Computed values

| Compound | Symmetry | Method | Result |
|---|---|---|---|
| Zr3NiPd2Zn3 | P-62m | r²SCAN | interband ε2 at 0.5 eV 106; interband ε2 at 0.75 eV 48; interband ε2 at 1 eV 30; interband ε2 at 1.25 eV 21; interband ε2 at 1.5 eV 25; interband ε2 at 2 eV 25 |
| ScB4 | P4/mbm | r²SCAN | interband ε2 at 3 eV 7.7; interband ε2 at 5 eV 7.7 |
| Nb4GaB2P | P-6m2 | r²SCAN | interband ε2 at 3 eV 16; interband ε2 at 5 eV 13 |
| Hf4CuSi4 | C2/m | r²SCAN | interband ε2 at 0.5 eV 21; interband ε2 at 0.75 eV 29; interband ε2 at 1 eV 33; interband ε2 at 1.25 eV 31; interband ε2 at 1.5 eV 24; interband ε2 at 2 eV 20 |
| CoGa2Al | Cmcm | r²SCAN | interband ε2 at 0.5 eV 37; interband ε2 at 0.75 eV 38; interband ε2 at 1 eV 19; interband ε2 at 1.25 eV 29; interband ε2 at 1.5 eV 20; interband ε2 at 2 eV 28 |
| HfIn | C2/m | r²SCAN | interband ε2 at 0.5 eV 35; interband ε2 at 0.75 eV 34; interband ε2 at 1 eV 43; interband ε2 at 1.25 eV 33; interband ε2 at 1.5 eV 25; interband ε2 at 2 eV 24 |
| MgMnB4 | Cmmm | r²SCAN | interband ε2 at 3 eV 12; interband ε2 at 5 eV 9.3 |
| BaRh2Ga9 | P6/mmm | r²SCAN | interband ε2 at 0.5 eV 13; interband ε2 at 0.75 eV 17; interband ε2 at 1 eV 22; interband ε2 at 1.25 eV 32; interband ε2 at 1.5 eV 42; interband ε2 at 2 eV 37 |
| Y2RhAu3Al4 | P-4m2 | r²SCAN | interband ε2 at 0.5 eV 68; interband ε2 at 0.75 eV 46; interband ε2 at 1 eV 30; interband ε2 at 1.25 eV 22; interband ε2 at 1.5 eV 17; interband ε2 at 2 eV 11 |
| La4Pd12In | Im-3m | r²SCAN | interband ε2 at 0.5 eV 34; interband ε2 at 0.75 eV 35; interband ε2 at 1 eV 30; interband ε2 at 1.25 eV 20; interband ε2 at 1.5 eV 16; interband ε2 at 2 eV 18 |
| Sr3Pd3Cu2 | Cmcm | r²SCAN | interband ε2 at 3 eV 9.0; interband ε2 at 5 eV 4.0 |
| Ti3Ni4Al2 | P-3m1 | r²SCAN | interband ε2 at 3 eV 20; interband ε2 at 5 eV 8.2 |
| Nb2NiSe6 | C2/m | r2SCAN+rVV10 | interband ε2 at 0.5 eV 14; interband ε2 at 0.75 eV 6.1; interband ε2 at 1 eV 5.1; interband ε2 at 1.25 eV 6.6; interband ε2 at 1.5 eV 6.9; interband ε2 at 2 eV 11 |
| Ni2InSn | Pmmn | r²SCAN | interband ε2 at 0.5 eV 23; interband ε2 at 0.75 eV 33; interband ε2 at 1 eV 23; interband ε2 at 1.25 eV 18; interband ε2 at 1.5 eV 18; interband ε2 at 2 eV 10 |
| La2NiIrGe4 | Amm2 | r²SCAN | interband ε2 at 0.5 eV 50; interband ε2 at 0.75 eV 34; interband ε2 at 1 eV 27; interband ε2 at 1.25 eV 19; interband ε2 at 1.5 eV 17; interband ε2 at 2 eV 14 |
| Y2Mo2Ge2C | C2/m | r²SCAN | interband ε2 at 3 eV 14; interband ε2 at 5 eV 10 |
| HfCoCu | Cmcm | r²SCAN | interband ε2 at 3 eV 14; interband ε2 at 5 eV 9.0 |
| Y2Pd6Si | Fm-3m | r²SCAN | interband ε2 at 3 eV 10; interband ε2 at 5 eV 6.7 |
| Ca2IrInC | P4/mmm | r²SCAN | interband ε2 at 3 eV 7.2; interband ε2 at 5 eV 4.7 |
| Sn2Ge4Te7 | R-3m | r2SCAN+rVV10 | interband ε2 at 0.5 eV 65; interband ε2 at 0.75 eV 22; interband ε2 at 1 eV 6.7; interband ε2 at 1.25 eV 5.3; interband ε2 at 1.5 eV 14; interband ε2 at 2 eV 50 |
| Mg4In2N | I41/amd | r²SCAN | interband ε2 at 0.5 eV 9.1; interband ε2 at 0.75 eV 18; interband ε2 at 1 eV 24; interband ε2 at 1.25 eV 26; interband ε2 at 1.5 eV 27; interband ε2 at 2 eV 23 |
| TiNb3In2C2 | P3m1 | r²SCAN | interband ε2 at 0.5 eV 59; interband ε2 at 0.75 eV 33; interband ε2 at 1 eV 29; interband ε2 at 1.25 eV 29; interband ε2 at 1.5 eV 21; interband ε2 at 2 eV 17 |
| Au4GaBi5 | C2/m | r2SCAN+rVV10 | interband ε2 at 0.5 eV 133; interband ε2 at 0.75 eV 75; interband ε2 at 1 eV 56; interband ε2 at 1.25 eV 52; interband ε2 at 1.5 eV 41; interband ε2 at 2 eV 25 |
| Ba2Mg6Zn3 | P-62m | r²SCAN | interband ε2 at 0.5 eV 99; interband ε2 at 0.75 eV 57; interband ε2 at 1 eV 41; interband ε2 at 1.25 eV 29; interband ε2 at 1.5 eV 17; interband ε2 at 2 eV 7.7 |
| NiAuZn6 | P4/mmm | r²SCAN | interband ε2 at 0.5 eV 67; interband ε2 at 0.75 eV 17; interband ε2 at 1 eV 9.0; interband ε2 at 1.25 eV 13; interband ε2 at 1.5 eV 20; interband ε2 at 2 eV 20 |
| Y12Pd6In | Im-3 | r²SCAN | interband ε2 at 3 eV 8.5; interband ε2 at 5 eV 6.6 |
| La2Pd8Sb | Amm2 | r²SCAN | interband ε2 at 0.5 eV 54; interband ε2 at 0.75 eV 36; interband ε2 at 1 eV 35; interband ε2 at 1.25 eV 32; interband ε2 at 1.5 eV 30; interband ε2 at 2 eV 21 |
| YMg4Al2 | Cmmm | r²SCAN | interband ε2 at 0.5 eV 49; interband ε2 at 0.75 eV 40; interband ε2 at 1 eV 37; interband ε2 at 1.25 eV 33; interband ε2 at 1.5 eV 34; interband ε2 at 2 eV 25 |
| Sr2InBiAs | P21/m | r2SCAN+rVV10 | interband ε2 at 0.5 eV 29; interband ε2 at 0.75 eV 15; interband ε2 at 1 eV 12; interband ε2 at 1.25 eV 9.4; interband ε2 at 1.5 eV 8.0; interband ε2 at 2 eV 7.4 |
| Sc2Pd8P | Immm | r²SCAN | interband ε2 at 0.5 eV 54; interband ε2 at 0.75 eV 31; interband ε2 at 1 eV 25; interband ε2 at 1.25 eV 24; interband ε2 at 1.5 eV 19; interband ε2 at 2 eV 19 |
| Mg4PtGa3 | Pmm2 | r²SCAN | interband ε2 at 3 eV 15; interband ε2 at 5 eV 4.3 |
| PrCu2Si2 | I4/mmm | r²SCAN | interband ε2 at 0.5 eV 15; interband ε2 at 0.75 eV 14; interband ε2 at 1 eV 12; interband ε2 at 1.25 eV 15; interband ε2 at 1.5 eV 20; interband ε2 at 2 eV 19 |